{"formula": "Si", "sg": "Fd-3m, No. 227", "case": "ordered Al-for-Si substitution (1 per 16 Si sites), neutral Si15Al cell of symmetry F-43m, in tension along [111], other stresses relaxed", "xc": "r2SCAN", "distance between the Si-Si neighbours that the load stretches most (at 12.5% tensile strain) [Å]": 2.625, "distance between the Si-Si neighbours that the load stretches most (at 15% tensile strain) [Å]": 2.704, "distance between the Si-Si neighbours that the load stretches most (at 17.5% tensile strain) [Å]": 2.802, "distance between the Si-Si neighbours that the load stretches most (at 18.8% tensile strain) [Å]": 2.858, "distance between the Si-Si neighbours that the load stretches most (at 20% tensile strain) [Å]": 2.927, "distance between the Si-Si neighbours that the load stretches most (at 21.2% tensile strain) [Å]": 2.967}